## SrGa2In2 in #44, cell parameters taken from SrGa2Al2
DFT-PBE results
average nearest-neighbor distance: 2.734 Å
average In-site bond length (first coordination sphere): 2.700 Å

## HfPtSe2Te2, ultrathin sheet
DFT-PBE results
average nearest-neighbor distance: 2.622 Å
thickness d from the bottommost to the topmost atom: 3.562 Å
lattice constant a: 3.875 Å
length of lattice vector b: 6.373 Å
average distance from the Pt site to its 6 nearest neighbors: 2.670 Å

## WSeTe in Pm, +2% biaxial strain in the (001) plane, other dimensions held
PBE+D3(BJ) results
average nearest-neighbor distance: 2.652 Å
shortest Te–neighbor distance in the first coordination shell: 2.710 Å
largest Te–ligand distance in the first coordination shell: 2.840 Å

## germanane (GeH) in #164, cell parameters taken from SiH
r2SCAN+rVV10 results
average nearest-neighbor distance: 1.530 Å
average Ge-site bond length (first coordination sphere): 1.530 Å

## 4Hb-TaSe2, -3.6% biaxial strain in (0001), no Poisson relaxation
PBE+D3(BJ) results
average nearest-neighbor distance: 2.569 Å
shortest Ta–neighbor distance in the first coordination shell: 2.566 Å
largest Ta–ligand distance in the first coordination shell: 2.572 Å

## LaAu in #63, shear strain of +2.25% between the [100] and [001] directions
DFT (r2SCAN) results
average nearest-neighbor distance: 3.139 Å
shortest Au–neighbor distance in the first coordination shell: 3.139 Å
largest Au–ligand distance in the first coordination shell: 3.246 Å

## ordered Ge0.1Si0.9 in #160, uniaxial [0001] strain of +1.6%, laterally clamped
DFT-PBEsol results
average nearest-neighbor distance: 2.371 Å
shortest Ge–neighbor distance in the first coordination shell: 2.385 Å
largest Ge–ligand distance in the first coordination shell: 2.427 Å

## LaBiO3 in #161, uniaxial [0001] strain of +2%, laterally clamped
DFT-PBEsol results
average nearest-neighbor distance: 2.290 Å
shortest La–neighbor distance in the first coordination shell: 2.373 Å
largest La–ligand distance in the first coordination shell: 2.493 Å